Computed values

r²SCAN+rVV10 predicts that (Y_Hf, V_O) defect pair at the 180° domain wall parallel to (100) in the polar orthorhombic Pca2₁ phase of HfO₂ (with the tetragonal pattern reversed and the polar layers in register, charge +1, defect at (0, 0, 0) and (-0.25, -0.25, 0.25) of the non-polar parent's cell, 3-fold O site, one defect per 51 Å² of wall) has a distance from Y to its nearest bonded neighbor at the lowest-energy domain-wall site of 2.16 Å, an Y Bader charge at the energetically favoured wall site of 2.23 e, a shortest Y bond length in the preferred domain of 2.17 Å and a Bader charge on Y in the energetically favoured domain of 2.22 e.
scalar-relativistic CCSD(T) gives a pair of neutral Ti and Ru atoms in vacuum (lowest electronic state found, relative to the separated-atom limit) (remark: not checked against measurements) an interaction energy at a separation of 0.7 Å of 526.4 eV, an interaction energy at a separation of 0.8 Å of 294.3 eV, an interaction energy at a separation of 0.9 Å of 168.0 eV, an interaction energy at a separation of 1 Å of 97.21 eV, an interaction energy at a separation of 1.1 Å of 55.50 eV and an interaction energy at a separation of 1.2 Å of 30.03 eV.